Calculated properties

With HSEsol, we obtain for Ca₃GaO (Pm3̄m, no. 221) ((001) plane strained biaxially by +1.6%) (remark: doubtful: the k-mesh, or the interpolation on it, may be too coarse; without LO-TO splitting) a highest phonon wavenumber at q = 0 (without LO–TO splitting) of 322 1/cm.
Calculations on LuInO3 (Imma) with PBEsol+D3 (remark: doubtful: it includes the strain energy of another functional's geometry) yield a ΔH_f of -2.5 eV per atom.
Calculations on Sr3Ca2Bi2O2 (P-4m2) with MACE-MPA-0 (machine-learned potential) yield a lowest optical phonon frequency at Γ (imaginary shown as negative) of 47.95 1/cm.
With rev-vdW-DF2, we obtain for GaPtZr (P6₃/mmc, no. 194) (+1.5% strain applied along the [112̄0] axis) (remark: doubtful) an energy relative to the unstrained structure of 2.525 meV atom⁻¹.
With DFT (LDA), we obtain for Ba₂HfO₆Pd (Fm3̄m, no. 225) (remark: doubtful) an electron effective mass of 0.42 m_e.
With DFT-r2SCAN, we obtain for chalcopyrite MgN₂Si (I4̄2d, no. 122) ((001) plane strained biaxially by +1%) a strain perpendicular to the (001) plane of -1.546 %.
With DFT-r2SCAN, we obtain for Ag₃Ru₃W₂ (Amm2, no. 38) (lattice fixed to that of W₂Ru₃Ir₃) a ρ(300 K) of 39 μΩ-cm.
With MACE-MPA-0 (machine-learned potential), we obtain for AsSc₂Se (P4/mmm, no. 123) an elastic stiffness constant C44 of 40.76 GPa, a Hill-averaged Poisson ratio of 0.220, a longitudinal wave velocity of the polycrystalline aggregate of 5.617 km s⁻¹, a S-wave velocity of the polycrystalline material of 3.367 km s⁻¹ and a θ_D from the mean sound velocity of 406.3 K.
Calculations on CdKLiS₂ (P3m1, no. 156) with HSEsol yield a theoretical energy gap of 2.6 eV.
Calculations on AlLi₂O₄Sc (I4̄2m, no. 121) with DFT-r2SCAN yield a directionally averaged lattice thermal conductivity κ_L at 300 K of 15.78 W/(m K), a lattice thermal conductivity κ_⊥ (normal to c) at 300 K of 17.65 W/(m K), a c-axis κ_lat at 300 K of 12.03 W/(m K) and an orientation-averaged phonon thermal conductivity at 300 K for isotopically pure material of 15.85 W/(m K).
Calculations on AgIn₂Sn₂ (P3̄m1, no. 164) with PET-OMAD-S (machine-learned potential) yield a Voigt–Reuss–Hill shear modulus of 8.92 GPa, a VRH-averaged elastic modulus E of 25.12 GPa, an elastic stiffness constant C11 of 59.77 GPa, an elastic stiffness constant C12 of 44.32 GPa, an elastic stiffness constant C13 of 37.69 GPa and an elastic stiffness constant C33 of 56.08 GPa.
With DFT-PBEsol, we obtain for Po₂SSeZn₄ (I4̄, no. 82) a directionally averaged hole effective mass (harmonic mean) of 0.092 m_e, a Voigt–Reuss–Hill shear modulus of 24.17 GPa, a VRH-averaged elastic modulus E of 63.23 GPa, an elastic stiffness constant C11 of 75.68 GPa and an elastic stiffness constant C12 of 43.70 GPa.
Calculations on Mg₂S₃Te₂Zn₃ (R3m, no. 160) with DFT-HSE06 yield a lowest optical phonon frequency at Γ (imaginary shown as negative) of 30.04 1/cm.
With DFT-PBEsol, we obtain for AlBi₂Ga (R3m, no. 160) (remark: without LO-TO splitting) a highest phonon wavenumber at q = 0 (without LO–TO splitting) of 282 1/cm.
Calculations on Cl₃MgRb (Pm3̄m, no. 221) (+1% equibiaxial strain in (110), other strain components zero) with r²SCAN+D4 yield a lowest optical phonon frequency at Γ (imaginary shown as negative) of 69.83 1/cm, a mean electronic dielectric constant ε_∞ of 2.698 and a polarization-averaged long-wavelength refractive index of 1.643.
With BEEF-vdW, we obtain for AsCHf₂ (P6₃/mmc, no. 194) a volume of 16 Å³/atom.
Calculations on C₃Si₂Ta (Imm2, no. 44) with DFT (LDA) yield a theoretical energy gap of 0.0 eV.
With DFT-PBEsol, we obtain for As₃Ga₄InN₂ (R3m, no. 160) (under 6 GPa) (remark: without LO-TO splitting) a highest phonon wavenumber at q = 0 (without LO–TO splitting) of 629 1/cm.
Calculations on AgAlZr₂ (P4/mmm, no. 123) with r²SCAN+SOC yield a volume of 19 Å³/atom.
Calculations on Al₂AuNb (P4/mmm, no. 123) ((100) plane strained biaxially by +1%) with DFT-r2SCAN (remark: without LO-TO splitting) yield a highest phonon wavenumber at q = 0 (without LO–TO splitting) of 327 1/cm.
With DFT-PBEsol, we obtain for Ge₂LuSc (Amm2, no. 38) a lowest optical phonon frequency at Γ (imaginary shown as negative) of 101.9 1/cm, a total EPC strength λ of 0.264 and an electronic mean free path at T = 300 K of 8.542 nm.
With DFT-PBEsol, we obtain for Zr2CAs (R3m) (remark: without LO-TO splitting) a highest phonon wavenumber at q = 0 (without LO–TO splitting) of 521 1/cm.
Calculations on MgTlBiCl6 (P312) (+2.4% biaxial strain in the (11-20) plane) with RS-DDH yield a theoretical energy gap of 5.6 eV.
Calculations on AlIn₂Mg (I4̄m2, no. 119) ((001) plane strained biaxially by -3%) with DFT-HSE06 yield a volume of 22 Å³/atom.
With HSE06+D3, we obtain for S₄TeZr (P2/m, no. 10) a lowest optical phonon frequency at Γ (imaginary shown as negative) of -60.20 1/cm.
With SOGGA, we obtain for Ag₂MgS₄Sn (P4̄2m, no. 111) a ΔH_f of -0.5 eV per atom.
With TM, we obtain for A15 AlMo₃ (Pm3̄n, no. 223) a ΔH_f of -0.2 eV per atom.
With DFT-PBEsol, we obtain for Cd₂Pb₄Se₃Te₃ (Cm, no. 8) a ΔH_f of -0.4 eV per atom.
Calculations on Cu4Zn2Si2SeS7 (Pm) with DFT-r2SCAN yield a highest phonon frequency at q = 0 for the cell used in the calculation of 506.9 1/cm and an energy relative to the composition-weighted average of Cu₂ZnSiS₄ and Cu₂ZnSiSe₄ in their Pmn21 forms of 5.008 meV atom⁻¹.
Calculations on N₄RuTa₃ (P3̄m1, no. 164) with DFT-r2SCAN yield a ΔH_f of -0.8 eV per atom.
With r²SCAN+D4+SOC, we obtain for As₂AuIn₃Te₂ (P4̄m2, no. 115) (under 6 GPa) (remark: doubtful: the gap is so narrow that the bands may be crossed or inverted) a theoretical E_g^dir of 0.025 eV.
Calculations on As₃ScSe₄Te₂ (Cm, no. 8) with MACE-MPA-0+D3(BJ) (machine-learned potential) yield a bulk modulus B of 22 GPa.